Calculated properties

Formula, Space group, Functional, Heat of formation [eV per atom]
K2SrNp2O7, I4/mmm, r2SCAN+U, -2.95
Cu2MgBr4, I-42m, r2SCAN+rVV10, -0.86
Y2Au3Zn, Fmmm, r²SCAN, -0.80
Ba6Bi2PS, P21/c, r2SCAN+rVV10, -1.38
RhMoO4, I41md, r2SCAN+U, -1.59
Mg30ZnVO32, P4/mmm, r2SCAN+U, -2.97
RhPTe, P21/c, r²SCAN, -0.59
Hf, Cmcm, r²SCAN, 0.05
K3Cu2MgF9, P4/mmm, r²SCAN, -2.77
Y2Au2Sn3, Cmcm, r²SCAN, -0.64
Sr3Cu2RhO9, P-3m1, r²SCAN, -1.67
Ca2FeGe2, C2/m, r²SCAN, -0.50
Dy5Ru19P12, P-62m, r²SCAN, -0.95
BaPt2B, Ima2, r²SCAN, -0.75
V4C, I41/amd, r²SCAN, -0.25
Ni2RhSe6, C2/m, r2SCAN+rVV10, -0.39
ZrTi5Co4, P4/mmm, r²SCAN, -0.30
Cu3NiSe4, P-43m, r²SCAN, -0.21
La2Pd2Te, P4/mbm, r2SCAN+rVV10, -1.15
La3MgIr2, Ibam, r²SCAN, -0.66
Au2ZnAl, C2/m, r²SCAN, -0.26
CuSe2O5, Pbcn, r²SCAN, -0.74
La2RhPt, P21/m, r²SCAN, -1.03
Tl2AgF8, C2/m, r²SCAN, -1.78